amorphous InGaZnO4 of low density (5.24 g/cm³), O vacancy with one H 3.8 Å away (charge 0; as H on metal; the missing O was bonded to 1 In and 2 Zn; the metals nearest to the vacant site are Zn at 1.8 Å, In at 1.9 Å, Zn at 2.1 Å, Zn at 2.5 Å and Zn at 3.2 Å); HSE06 (remark: not checked against measurements; a learned potential made the glass); energy relative to the mean of the two neighbouring charge states (positive if this form is never stable): 0.93 eV